{"formula": "m-ZrO₂", "case": "Ta-Cl pair (TaZr–ClO), charge +1, spin 1/2, on the O site with 3 Zr at a mean 2.09 Å, about C1 symmetry, nucleus: Zr with 7 O at 2.05 to 2.26 Å, 3.49 Å from the atom with the most spin", "xc": "PBEsol on HSE06 geometries", "remark": "hardly checked against measurements for such a metal; the isotropic part is numerically unsure by about 3 MHz; the isotropic part lacks core polarization", "a_iso(⁹¹Zr) [MHz]": -5.03}